Calculations on Au substituting for Pt in La8RuIrPt2 (P2/m) (1 in 8) with HSE06 yield a density of states within about 0.4 eV of the Fermi level of 0.731 states/eV per atom.
With r2SCAN+rVV10, we obtain for a sheet of SnNiTiS$_3$ a density of states within about 0.4 eV of the Fermi level of 0.311 states/eV per atom.
Calculations on Mg4As3 (I-43d) with r²SCAN yield a density of states within about 0.4 eV of the Fermi level of 0.490 states/eV per atom.
Calculations on AlPt$_5$Hf (P4/mmm) with PBEsol yield a density of states within about 0.4 eV of the Fermi level of 0.359 states/eV per atom.
Calculations on a neutral yttrium vacancy (V$_\text{Y}$) (next to 3 As, 2 Bi and 1 Se) in BiY$_4$As$_2$Se (P2/m) (simulation box of 32 atoms) with HSE06 yield a density of states within about 0.4 eV of the Fermi level of 0.143 states/eV per atom.
With r²SCAN, we obtain for AgCd$_2$Au$_7$ (Cm) a density of states within about 0.4 eV of the Fermi level of 0.276 states/eV per atom and an energy of mixing from Au7Ag3 and Au7Cd3 in the C2/m structure of -8.303 meV/atom.
With AM05, we obtain for GaLa$_3$O (C2/m) a density of states within about 0.4 eV of the Fermi level of 0.962 states/eV per atom.
With r2SCAN+D3(BJ)+SOC, we obtain for nitrogen replacing carbon (N$_\text{C}$) (site 1 of 2) in Hf$_4$C$_3$O (Cmmm) (on 1 of 12 sublattice sites) a density of states within about 0.4 eV of the Fermi level of 0.220 states/eV per atom.
With mBEEF, we obtain for a neutral Mo vacancy (site 2 of 2) in TaWMo2N4 (C2) (24-atom cell) a density of states within about 0.4 eV of the Fermi level of 0.304 states/eV per atom.
With r²SCAN, we obtain for Au substituting for Sn in Pd2Sn (Pnma) (1 in 8) a density of states within about 0.4 eV of the Fermi level of 0.310 states/eV per atom.
Calculations on Hf$_4$ScN$_5$ (C2/m) with HSE06 yield a density of states within about 0.4 eV of the Fermi level of 0.220 states/eV per atom.
Calculations on neutral indium on the niobium site (In$_\text{Nb}$) in InNb$_2$ (I4/mmm) (simulation box of 27 atoms) with r²SCAN yield a density of states within about 0.4 eV of the Fermi level of 0.722 states/eV per atom.
Calculations on Sr substituting for Ba in BaMgAu (P-6m2) (1 in 8) with r²SCAN yield a density of states within about 0.4 eV of the Fermi level of 0.727 states/eV per atom.
Calculations on calcium replacing lanthanum (Ca$_\text{La}$) in rhombohedral lanthanum iron oxide (x_Ca = 25%) with optB86b-vdW yield a density of states within about 0.4 eV of the Fermi level of 0.560 states/eV per atom, a spin polarisation near the Fermi level of -58.06 %, a net spin moment of the cell of 13.2 μB and a largest spin moment on one atom of 2.885 μB.
With r²SCAN, we obtain for palladium replacing antimony (Pd$_\text{Sb}$) in permingeatite (Cu$_3$SbSe$_4$) (on 1 of 4 sublattice sites) a density of states within about 0.4 eV of the Fermi level of 0.416 states/eV per atom.
With HSE06, we obtain for a neutral barium vacancy (V$_\text{Ba}$) (next to 8 Au and 4 Si) in Au$_3$Ba$_2$Si (Pmm2) (simulation box of 24 atoms) a density of states within about 0.4 eV of the Fermi level of 0.434 states/eV per atom.
Calculations on the neutral zirconium self-interstitial (Zr$_\text{i}$) in VZrSe$_4$ (P2$_1$) (simulation box of 24 atoms) with HSE06 yield a density of states within about 0.4 eV of the Fermi level of 0.083 states/eV per atom, a spin polarisation near the Fermi level of 18.99 %, a net spin moment of the cell of 5.998 μB and a largest spin moment on one atom of 1.922 μB.
Calculations on LaCa$_4$Sr$_2$ (P3m1) with HISS yield a density of states within about 0.4 eV of the Fermi level of 1.053 states/eV per atom.
With optB86b-vdW, we obtain for cadmium replacing indium (Cd$_\text{In}$) (site 2 of 2) in In$_3$PtMg$_{12}$ (P4/mmm) (on 1 of 6 sublattice sites) a density of states within about 0.4 eV of the Fermi level of 0.419 states/eV per atom.
With r²SCAN, we obtain for palladium replacing gold (Pd$_\text{Au}$) (14-fold site) in In$_2$Au$_4$ScLa (R-3m) (on 1 of 16 sublattice sites) a density of states within about 0.4 eV of the Fermi level of 0.447 states/eV per atom.
Calculations on Fe2CoPt7Ni4 (P4mm) with HSE06 (remark: doubtful: the cell isn't fully relaxed) yield a density of states within about 0.4 eV of the Fermi level of 0.372 states/eV per atom, a spin polarisation near the Fermi level of -43.58 % and a largest spin moment on one atom of 3.558 μB.
With vdW-DF2, we obtain for a neutral La vacancy (site 2 of 2) in SrLaO (P-1) (36-atom cell) a density of states within about 0.4 eV of the Fermi level of 0.936 states/eV per atom.
Calculations on Nb$_3$S$_4$ (P6$_3$/m) with OFR2 yield a density of states within about 0.4 eV of the Fermi level of 0.442 states/eV per atom.
With PBEsol, we obtain for Hf3Zr2C2N3 (C2/m) a density of states within about 0.4 eV of the Fermi level of 0.224 states/eV per atom.